r2SCAN+rVV10 predicts that free-standing HfO2(111) (cubic P-43m parent phase, thickness of 4 cation layers) (adsorbates: none, symmetry: constrained) (remark: the same calculation in HSE06 missed its lab check; keeps its phase only while its symmetry is held; the k-mesh can miss a band edge) has an ionization energy from the bulk VBM at the surface with the higher vacuum level of 7.73 eV and an E_vac − E_VBM(bulk) on the side with the lower vacuum level of 7.68 eV. one-shot HSE06 on r2SCAN+rVV10 orbitals and geometries predicts that a vacuum-separated Hf0.5Zr0.5O2 (011) slab containing 5 cation layers and constructed from the monoclinic structure (space group P21/c) (plane-by-plane Hf/Zr ordering, uncovered surfaces) (remark: not checked against measurements; the k-mesh can miss a band edge) has an ionisation potential referenced to the higher of the two faces' vacuum levels of 7.24 eV, an ionization energy (IE) on the side with the lower vacuum energy of 6.85 eV, an electron affinity E_ea of the termination with the higher vacuum energy of 2.07 eV, an EA (lower-vacuum-level face) of 1.67 eV and a computed E_gap (counting any surface states) of 5.17 eV. one-shot HSE06 on r2SCAN+rVV10 orbitals and geometries gives a vacuum-separated ZrO2 (111) slab containing 6 cation layers and constructed from the monoclinic structure (space group P21/c) (unpassivated) (remark: not checked against measurements; the k-mesh can miss a band edge) an ionisation energy I (mean of top and bottom faces) of 7.86 eV, an electron affinity referenced to the mean vacuum level of the two surfaces of 2.52 eV and a computed E_gap (counting any surface states) of 5.35 eV.